Simulation summary

Task: estimate the hybrid DFT (HSE06) result for a cubic double perovskite Sr₂CrTaO₆(100) slab (top layer CrTaO₄, then Sr₂O₂, from the bulk band edges).
Answer: ionization potential 5.94 eV

Q: What does DFT (r2SCAN) give for the (001) facet of Ni₂O(PO₄) (space group I4₁/amd, No. 141) (top layer a half-occupied layer of Ni, then 2 O)?
A: The moment within spheres of topmost atoms (Ni) is 1.56 μB.

Q: What does hybrid DFT (HSE06) give for a Hf-on-Ti antisite (HfTi) in hafnium titanate (HfTiO₄) (space group I4₁/a, No. 88)?
A: The transition level above valence band (+2/0) is 0.66 eV and the transition level below conduction band (+2/0) is 4.30 eV.

Q: What does PBE0 give for the Ti–Ge complex (TiGa–GeGa) in β-gallia (space group C2/m, No. 12)?
A: The transition level above valence band (+2/+1) is 3.56 eV.

Task: estimate the r²SCAN with HSE06 band edges result for a substitutional B impurity at the C site (BC) in Sc₄C₃ (space group I4̄3d, No. 220) (at the allowed chemical potentials that minimize its formation energy).
Answer: formation energy with Fermi level at valence band top (charge 0) 1.55 eV and formation energy with Fermi level at valence band top (charge -1) 1.55 eV

Q: What does DFT (r2SCAN) give for a Ca₁₀Si₆F(101) slab (space group I4̄2m, No. 121) (top layer Si, then Ca)?
A: The work function is 3.31 eV.

Task: estimate the DD-RSH-CAM result for a H interstitial defect (Hᵢ) in 3R-CuRhO₂ (remark: further charges may be stable).
Answer: transition level above valence band (+1/0) 0.68 eV and transition level below conduction band (+1/0) 1.91 eV

Task: estimate the DFT (r2SCAN) result for a PdU₂S₄(011) slab (space group Fdd2, No. 43) (top layer S, then S and U).
Answer: work function 4.93 eV